{"compound": "BiIn(BO3)2", "space_group": "C2", "method": "the study of doping limits (r2SCAN, against HSE06's band edges)", "n-type Fermi-level limit below EC [eV]": 0.91}
{"compound": "Zn2SiTe4", "space_group": "I-42m", "method": "the study of doping limits (r2SCAN+rVV10, against HSE06's band edges)", "n-type Fermi-level limit below EC [eV]": 0.66, "EF − EV at the p-type doping limit [eV]": 0.22}
{"compound": "Cu2BeCl4", "space_group": "I-42m", "method": "the study of doping limits (r2SCAN, against HSE06's band edges)", "n-type Fermi-level limit below EC [eV]": 2.95, "EF − EV at the p-type doping limit [eV]": -0.18}
{"compound": "AgCuCdSiTe4", "space_group": "I-4", "method": "the study of doping limits (r2SCAN, against HSE06's band edges)", "n-type Fermi-level limit below EC [eV]": 0.696, "EF − EV at the p-type doping limit [eV]": 0.00}
{"compound": "MgHg2Te3", "space_group": "Cc", "method": "the study of doping limits (r2SCAN, against HSE06's band edges)", "n-type Fermi-level limit below EC [eV]": -0.24, "EF − EV at the p-type doping limit [eV]": 0.03, "doping limit (lesser of n-type and p-type) [eV]": -0.24}
{"compound": "Cd3In2Se6", "space_group": "R3", "method": "the study of doping limits (r2SCAN+rVV10, against HSE06's band edges)", "n-type Fermi-level limit below EC [eV]": -0.07, "EF − EV at the p-type doping limit [eV]": 0.87, "doping limit (lesser of n-type and p-type) [eV]": -0.07}
{"compound": "CdGa4As4S", "space_group": "R3m", "method": "the study of doping limits (r2SCAN, against HSE06's band edges)", "n-type Fermi-level limit below EC [eV]": -0.184, "EF − EV at the p-type doping limit [eV]": -0.23}
{"compound": "ordered MgSe0.2S0.8", "space_group": "I4/mmm", "method": "the study of doping limits (r2SCAN+rVV10, against HSE06's band edges)", "n-type Fermi-level limit below EC [eV]": 0.09, "EF − EV at the p-type doping limit [eV]": 0.18, "higher of the two doping limits, each measured into the gap from its band edge [eV]": 0.18}